DFT results

Calculations on TeN2 in Fd-3m with sX-LDA yield a computed E_gap of 0.00 eV.
Calculations on RbTaF6 in Fm-3m (+2% uniaxial strain along [001]) with HSE06 hybrid DFT yield a computed E_gap of 8.79 eV.
When unstrained MgSiO3 (enstatite, Pbca) is measured, the band gap is 8.8 eV (300 K, normal-incidence specular reflectance). Calculations on akimotoite (MgSiO3) in R-3 (-0.75% uniaxial strain along [1-100]) with DFT (PBEsol) yield a computed E_gap of 6.07 eV.
Calculations on MgInAlS4 in I-4 with HSE06 hybrid DFT yield a computed E_gap of 3.57 eV.